Task: estimate the harmonic transition-state theory on rev-vdW-DF2 result for the CH4* → CH3* + H* elementary reaction on Si-terminated Mo3Si ((110) facet) with a CH3 precoverage of 7.4 per nm² (1.35 nm² cell) (remark: this method missed its lab check on clean surfaces' barriers; the layer rearranges into a lower form than its reference; the layer has a lower arrangement that the search missed; the barrier may be too high, as the path starts above the reactants' lowest state; the layer rearranges into a higher form than its reference, and a lower one may exist).
Answer: log10 of the reverse rate constant in s⁻¹ at 300 °C, per site at unit coverages 9.2

Q: What does ωB97M-V/SMD//B3LYP-D4 give for the second transition state in the aqueous cleavage of the Zr-O bond of ZrF3-OSi(OH)3 (a cluster model of a silicate of Zr) by HF with H3O⁺ (3 further explicit waters, etchant at 1 mol/L, its parts already together, a path on which the metal first binds the new group; at this point: H transfer)?
A: The Zr(central)–O(leaving) Wiberg index is 0.73, the partial charge on the central Zr from IAO population analysis is 1.87 e and the leaving O atom charge (IAO) is -0.95 e.

Q: What does r2SCAN+rVV10 give for restructured C54 TiSi2(001) with 3.8 Br nm⁻² adsorbed on the initially bare surface (1.57 nm² cell) (remark: a rebuilt layer, which a real surface needn't reach)?
A: The N_broken (back bonds, per cell) is 15.

Task: estimate the ωB97M-V/SMD//B3LYP-D4 result for Sn–O bond scission in Sn(OH)3-OSn(OH)3, a molecular model of SnO2, via acidic hydrolysis with H3O⁺ in water (6 further explicit waters, etchant at 1 mol/L, hydrolysis) (remark: this method missed its lab check; includes the metal's uptake of water; the metal may hold too few waters; forms with a further bridge, which can be much lower, were left out).
Answer: ΔG of the reactant complex vs. separated reactants (25 °C) -131.3 kJ/mol, Gibbs energy of the transition state relative to the separated reactants (Sn-O breaks and 2 H transfers, 25 °C) -69.1 kJ/mol and product-complex free energy at 25 °C, referenced to the free reactants -103.9 kJ/mol

Q: What does DD-r2SCAN + one-dimensional multiphonon theory with HSE06 coupling give for Re_Ti in rutile (TiO2) (net spin 0 μB at charge +3 and 1 μB at charge +2) (remark: depends on the cell's size; the host also self-traps holes; other routes probably dominate; such values missed their lab check badly, and real capture can be far faster)?
A: The σp (direct multiphonon, 300 K, q = +2) is 3.7e-20 cm².

Q: What does HSE06 give for Fe_Y in cubic Y2O3 (on the Y site with 6 O neighbours at a mean 2.28 Å, net spin 5 μB at charge 0 and 4 μB at charge -1)?
A: The mass-weighted displacement ΔQ between charge states 0 and -1 is 1.86 amu^½ Å and the maximum ionic displacement between the 0 and -1 charge states is 0.18 Å.

Q: What does HISS give for missing O atom near the interface of a SiO2 film on Si(001) (0.3 Å into the Si from interface 1) (remark: one site in one model; shallow levels aren't counted)?
A: The equilibrium charge state for any Fermi level position in the Si gap is 0.00 e.

Task: estimate the HSE06 result for a W-site Nb next to a Se-site O in an unsupported 2H-WSe2 monolayer (remark: such sites, shapes and spins missed their lab check).
Answer: q_Bader(Nb), charge state -1 1.63 e, minimum O–W distance for defect charge -1 2.04 Å and q_Bader(O), charge state -1 -1.19 e